[DFT-r2SCAN] magnesium iron arsenide MgFe4As12 (No. 204): field gradient Vzz (Mg) = 0.00 ×10²¹ V/m², field gradient Vzz (Fe) = 6.71 ×10²¹ V/m², field gradient's asymmetry (Fe) = 0.00, field gradient Vzz (As) = -15.5 ×10²¹ V/m², field gradient's asymmetry (As) = 0.49, quadrupole coupling size (As) = 117 MHz
[DFT-r2SCAN] Hf4InC2Se (No. 187): field gradient Vzz (Se) = 10.6 ×10²¹ V/m², field gradient's asymmetry (Se) = 0.00
[r2SCAN+rVV10] sodium lanthanum actinium telluride Na3LaAc2Te6 (No. 12): field gradient Vzz (La) = 1.52 ×10²¹ V/m², field gradient's asymmetry (La) = 0.27, quadrupole coupling size (La) = 7.58 MHz, highest NQR line (La) = 1.61 MHz, field gradient Vzz (Ac) = 3.64 ×10²¹ V/m², field gradient's asymmetry (Ac) = 0.26
[DFT-r2SCAN] IrZnGa2 intermetallic (No. 63): field gradient Vzz (Zn) = -9.29 ×10²¹ V/m², field gradient's asymmetry (Zn) = 0.45, quadrupole coupling size (Zn) = 27.4 MHz, highest NQR line (Zn) = 7.92 MHz, field gradient Vzz (Ga) = -6.96 ×10²¹ V/m², field gradient's asymmetry (Ga) = 0.29
[r2SCAN+rVV10] barium gadolinium indium sulfide Ba3GdInS6 (No. 167): field gradient Vzz (S) = 4.74 ×10²¹ V/m², field gradient's asymmetry (S) = 0.17, quadrupole coupling size (S) = 7.95 MHz, highest NQR line (S) = 3.99 MHz
[DFT-r2SCAN] copper magnesium oxide Cu2MgO3 (No. 59): field gradient Vzz (Cu) = -7.56 ×10²¹ V/m², field gradient's asymmetry (Cu) = 0.38, quadrupole coupling size (Cu) = 40.2 MHz, highest NQR line (Cu) = 20.6 MHz, field gradient Vzz (Mg) = -1.57 ×10²¹ V/m², field gradient's asymmetry (Mg) = 0.40
[r2SCAN+rVV10] cesium cadmium bismuth hydride Cs2CdBiH (No. 11): field gradient Vzz (Cd) = 26.9 ×10²¹ V/m², field gradient's asymmetry (Cd) = 0.10, field gradient Vzz (Bi) = 34.5 ×10²¹ V/m², field gradient's asymmetry (Bi) = 0.93, quadrupole coupling size (Bi) = 352 MHz, highest NQR line (Bi) = 54.4 MHz
[DFT-r2SCAN] tantalum vanadium germanide TaV2Ge6 (No. 21): field gradient Vzz (Ta) = 2.79 ×10²¹ V/m², field gradient's asymmetry (Ta) = 0.82, quadrupole coupling size (Ta) = 214 MHz, highest NQR line (Ta) = 42.5 MHz, field gradient Vzz (V) = 1.20 ×10²¹ V/m², field gradient's asymmetry (V) = 0.51
[r2SCAN+rVV10] barium gallium americium selenide Ba2GaAmSe5 (No. 2): field gradient Vzz (Ga) = 4.40 ×10²¹ V/m², field gradient's asymmetry (Ga) = 0.82, quadrupole coupling size (Ga) = 18.2 MHz, highest NQR line (Ga) = 10.1 MHz
[DFT-r2SCAN] CrPt9Ga2 (P4/mmm): field gradient Vzz (Ga) = -0.01 ×10²¹ V/m²
[DFT-r2SCAN] Hf3Zr3MnBi2 intermetallic (No. 189): field gradient Vzz (Bi) = 1.70 ×10²¹ V/m², field gradient's asymmetry (Bi) = 0.06, quadrupole coupling size (Bi) = 17.4 MHz, highest NQR line (Bi) = 2.89 MHz
[r2SCAN+rVV10] magnesium gold indium selenide Mg2AuInSe4 (No. 121): field gradient Vzz (Mg) = 0.29 ×10²¹ V/m², field gradient's asymmetry (Mg) = 0.00, quadrupole coupling size (Mg) = 1.40 MHz, highest NQR line (Mg) = 0.420 MHz, field gradient Vzz (In) = -1.64 ×10²¹ V/m², field gradient's asymmetry (In) = 0.00
[r2SCAN+U+rVV10] FeHBr4 (Cc): field gradient Vzz (Fe) = -7.28 ×10²¹ V/m², field gradient's asymmetry (Fe) = 0.81, field gradient Vzz (H) = 0.56 ×10²¹ V/m², field gradient's asymmetry (H) = 0.07, quadrupole coupling size (H) = 0.039 MHz, highest NQR line (H) = 0.030 MHz
[DFT-r2SCAN] Ba3YRu2O9 (P-3m1): field gradient Vzz (Y) = -1.60 ×10²¹ V/m², field gradient's asymmetry (Y) = 0.00, field gradient Vzz (Ru) = -1.09 ×10²¹ V/m², field gradient's asymmetry (Ru) = 0.00, quadrupole coupling size (Ru) = 12.1 MHz, highest NQR line (Ru) = 3.64 MHz
[r2SCAN+U] Ba2Cu2Cm2Ti2O11 (No. 123): field gradient Vzz (Ba) = 4.80 ×10²¹ V/m², field gradient's asymmetry (Ba) = 0.00, quadrupole coupling size (Ba) = 27.4 MHz, highest NQR line (Ba) = 13.7 MHz, field gradient Vzz (Cu) = -10.8 ×10²¹ V/m², field gradient's asymmetry (Cu) = 0.01
[r2SCAN+rVV10] barium iron uranium sulfide Ba3FeUS6 (No. 167): field gradient Vzz (Ba) = 5.59 ×10²¹ V/m², field gradient's asymmetry (Ba) = 0.58, quadrupole coupling size (Ba) = 31.9 MHz, highest NQR line (Ba) = 16.8 MHz, field gradient Vzz (Fe) = -13.5 ×10²¹ V/m², field gradient's asymmetry (Fe) = 0.11
[DFT-r2SCAN] manganese silicide Mn5Si (No. 12): field gradient Vzz (Si) = 0.87 ×10²¹ V/m², field gradient's asymmetry (Si) = 0.66
[DFT-r2SCAN] YMnAl5 intermetallic (No. 123): field gradient Vzz (Y) = -3.11 ×10²¹ V/m², field gradient's asymmetry (Y) = 0.00, field gradient Vzz (Mn) = 0.85 ×10²¹ V/m², field gradient's asymmetry (Mn) = 0.00, quadrupole coupling size (Mn) = 6.75 MHz, highest NQR line (Mn) = 2.03 MHz
[DFT-r2SCAN] yttrium palladium antimonide YPd7Sb2 (No. 139): field gradient Vzz (Y) = -0.25 ×10²¹ V/m², field gradient's asymmetry (Y) = 0.00, field gradient Vzz (Sb) = -4.34 ×10²¹ V/m², field gradient's asymmetry (Sb) = 0.00, quadrupole coupling size (Sb) = 57.0 MHz, highest NQR line (Sb) = 17.1 MHz
[r2SCAN+rVV10] CdC5ONH5Cl2 (C2/c): field gradient Vzz (O) = 12.0 ×10²¹ V/m², field gradient's asymmetry (O) = 0.64, quadrupole coupling size (O) = 7.40 MHz, highest NQR line (O) = 2.08 MHz, field gradient Vzz (Cl) = -6.40 ×10²¹ V/m², field gradient's asymmetry (Cl) = 0.08
[r2SCAN+rVV10] MgAl2TeSe3 (No. 1): field gradient Vzz (Mg) = 0.57 ×10²¹ V/m², field gradient's asymmetry (Mg) = 0.78, quadrupole coupling size (Mg) = 2.72 MHz, highest NQR line (Mg) = 0.746 MHz, field gradient Vzz (Te) = -22.9 ×10²¹ V/m², field gradient's asymmetry (Te) = 0.78
[r2SCAN+rVV10] HfTe6Cl6 (No. 57): field gradient Vzz (Hf) = -10.7 ×10²¹ V/m², field gradient's asymmetry (Hf) = 0.24, quadrupole coupling size (Hf) = 869 MHz, highest NQR line (Hf) = 185 MHz
[DFT-r2SCAN] Zr2Pt4Zn3 intermetallic (No. 12): field gradient Vzz (Zr) = 6.67 ×10²¹ V/m², field gradient's asymmetry (Zr) = 0.11, quadrupole coupling size (Zr) = 28.4 MHz, highest NQR line (Zr) = 8.50 MHz
[DFT-r2SCAN] lead holmium sulfide PbHo2S4 (No. 62): field gradient Vzz (Pb) = -6.25 ×10²¹ V/m², field gradient's asymmetry (Pb) = 0.36
[DFT-r2SCAN] V2Pd9Ag intermetallic (No. 123): field gradient Vzz (V) = -0.87 ×10²¹ V/m², field gradient's asymmetry (V) = 0.00, quadrupole coupling size (V) = 1.10 MHz, highest NQR line (V) = 0.235 MHz, field gradient Vzz (Ag) = 2.05 ×10²¹ V/m², field gradient's asymmetry (Ag) = 0.00
[DFT-r2SCAN] Ag3BO3 (No. 155): field gradient Vzz (O) = -6.03 ×10²¹ V/m², field gradient's asymmetry (O) = 0.39, quadrupole coupling size (O) = 3.73 MHz, highest NQR line (O) = 1.09 MHz
[r2SCAN+rVV10] cesium potassium copper antimonide CsKCuSb (No. 63): field gradient Vzz (Sb) = 1.20 ×10²¹ V/m², field gradient's asymmetry (Sb) = 0.38, quadrupole coupling size (Sb) = 15.7 MHz, highest NQR line (Sb) = 4.59 MHz
[r2SCAN+rVV10] CsAgBe2Cl6 (C2/c): field gradient Vzz (Be) = 0.96 ×10²¹ V/m², field gradient's asymmetry (Be) = 0.29, quadrupole coupling size (Be) = 1.23 MHz, highest NQR line (Be) = 0.622 MHz
[r2SCAN+rVV10] La8SiTe4S3 (R-3m): field gradient Vzz (Si) = 0.23 ×10²¹ V/m², field gradient's asymmetry (Si) = 0.00, field gradient Vzz (S) = -0.56 ×10²¹ V/m², field gradient's asymmetry (S) = 0.99, quadrupole coupling size (S) = 0.934 MHz, highest NQR line (S) = 0.538 MHz
[r2SCAN+rVV10] tantalum tungsten selenide TaWSe4 (No. 187): field gradient Vzz (Ta) = -17.0 ×10²¹ V/m², field gradient's asymmetry (Ta) = 0.00, quadrupole coupling size (Ta) = 1300 MHz, highest NQR line (Ta) = 279 MHz, field gradient Vzz (W) = -19.1 ×10²¹ V/m², field gradient's asymmetry (W) = 0.00
[r2SCAN+rVV10] Ba(SCN)Cl·H2O (No. 62): field gradient Vzz (S) = 21.4 ×10²¹ V/m², field gradient's asymmetry (S) = 0.00, quadrupole coupling size (S) = 35.9 MHz, highest NQR line (S) = 17.9 MHz, field gradient Vzz (Cl) = 1.00 ×10²¹ V/m², field gradient's asymmetry (Cl) = 0.14
[DFT-r2SCAN] ZrTi4Mn5 intermetallic (No. 123): field gradient Vzz (Zr) = -6.37 ×10²¹ V/m², field gradient's asymmetry (Zr) = 0.00, quadrupole coupling size (Zr) = 27.1 MHz, highest NQR line (Zr) = 8.13 MHz